DFT results

Calculations on Hf2V3Si (P63/mmc) with r²SCAN yield a G-modulus of 72 GPa and a modulus of elasticity in tension of 181 GPa.
With LDA, we obtain for the Sr-Cu-Ga compound SrCuGa3 (I4mm, #107) a G-modulus of 42 GPa and a modulus of elasticity in tension of 106 GPa.
With r²SCAN, we obtain for the Ni-Cd compound NiCd (Fd-3m, #227) a G-modulus of 41 GPa and a modulus of elasticity in tension of 110 GPa.
Calculations on In2B3Se3 (P-1) with r²SCAN yield a G-modulus of 5 GPa and a modulus of elasticity in tension of 13 GPa.
With r2SCAN+U, we obtain for Na2NiTiO4 (sodium nickel titanium oxide) (C2/c, #15) a G-modulus of 79 GPa and a modulus of elasticity in tension of 197 GPa.
With r²SCAN, we obtain for LaBiHf2O7 (lanthanum bismuth hafnium oxide) (Cc, #9) a G-modulus of 76 GPa and a modulus of elasticity in tension of 187 GPa.
Calculations on Au3TaTe4 (P-43m) with r2SCAN+rVV10 yield a G-modulus of 18 GPa and a modulus of elasticity in tension of 45 GPa.
With r2SCAN+U, we obtain for Pb2MnO4 (lead manganese oxide) (P-421c, #114) a G-modulus of 34 GPa and a modulus of elasticity in tension of 87 GPa.
Calculations on rhombohedral WS2 with r2SCAN+D4 yield a G-modulus of 40 GPa and a modulus of elasticity in tension of 98 GPa. Measurements on WS2 (P63/mmc) find a Young's modulus of 302.4 GPa (monolayer).
With r²SCAN, we obtain for HfTaAu (P4/nmm) a G-modulus of 67 GPa and a modulus of elasticity in tension of 178 GPa.
With r²SCAN, we obtain for Na2BaO (I4/mmm) a G-modulus of 12 GPa and a modulus of elasticity in tension of 28 GPa.
With GGA-PBEsol, we obtain for HgTaO3 (mercury tantalum oxide) (P41212, #92) a G-modulus of 60 GPa and a modulus of elasticity in tension of 153 GPa.
With r2SCAN+rVV10, we obtain for MgSeO3 (Pnma) a G-modulus of 65 GPa and a modulus of elasticity in tension of 160 GPa.
Calculations on the Fe-Co compound FeCo3 (Pm-3m, #221) with r²SCAN yield a G-modulus of 68 GPa and a modulus of elasticity in tension of 183 GPa.
Calculations on ScZr4B4C3 (P-3m1, #164) with r²SCAN yield a G-modulus of 185 GPa and a modulus of elasticity in tension of 432 GPa.
With r²SCAN, we obtain for ordered Mg0.625Zn0.375Se2 (R-3, #148) a G-modulus of 33 GPa and a modulus of elasticity in tension of 83 GPa.
With r²SCAN, we obtain for TaW7 (Im-3m) a G-modulus of 149 GPa and a modulus of elasticity in tension of 385 GPa.
With GGA-PBEsol, we obtain for the Ti-Re-Os compound Ti2ReOs (Fm-3m, #225) a G-modulus of 116 GPa and a modulus of elasticity in tension of 303 GPa.
Calculations on the Pt-Au-In-Bi compound PtAuInBi (P3m1, #156) with r²SCAN yield a G-modulus of 25 GPa and a modulus of elasticity in tension of 69 GPa.
With r²SCAN, we obtain for TiW2C3 (titanium tungsten carbide) (P-3m1, #164) a G-modulus of 180 GPa and a modulus of elasticity in tension of 459 GPa.
With r²SCAN, we obtain for BaMgSc2Al2Si2O12 (C2, #5) a G-modulus of 37 GPa and a modulus of elasticity in tension of 98.7 GPa.
Calculations on K2NiO3 (potassium nickel oxide) (Cmcm, #63) with r2SCAN+U yield a G-modulus of 23 GPa and a modulus of elasticity in tension of 60 GPa.
With r²SCAN, we obtain for CeHfGeO6 (P312) a G-modulus of 70 GPa and a modulus of elasticity in tension of 186 GPa.
Calculations on PrNiC2 (praseodymium nickel carbide) (Amm2, #38) with r²SCAN yield a G-modulus of 91 GPa and a modulus of elasticity in tension of 228 GPa.
Calculations on ordered GaSe0.5S0.5 (R3m, #160) with r²SCAN yield a G-modulus of 16 GPa and a modulus of elasticity in tension of 38 GPa.
With r²SCAN, we obtain for KV4O10F (Cmc21, #36) a G-modulus of 30 GPa and a modulus of elasticity in tension of 72 GPa.
Calculations on NbSi2N4 (P63/mmc, #194) with r²SCAN yield a G-modulus of 79 GPa and a modulus of elasticity in tension of 190 GPa.
With r²SCAN, we obtain for Li2PdH3 (lithium palladium hydride) (Cmmm, #65) a G-modulus of 47 GPa and a modulus of elasticity in tension of 117 GPa.
Calculations on RbMoSbO6 (Ima2, #46) with r²SCAN yield a G-modulus of 57 GPa and a modulus of elasticity in tension of 141 GPa.
Calculations on the Ru-Rh-Al compound RuRh3Al4 (Im-3m, #229) with r²SCAN yield a G-modulus of 129 GPa and a modulus of elasticity in tension of 324 GPa.
Calculations on Ca2NbO4 (calcium niobium oxide) (Pbam, #55) with r²SCAN yield a G-modulus of 62 GPa and a modulus of elasticity in tension of 160 GPa.
With GGA-PBEsol, we obtain for Ba2TiTaO6 (Fm-3m) a G-modulus of 108 GPa and a modulus of elasticity in tension of 270 GPa.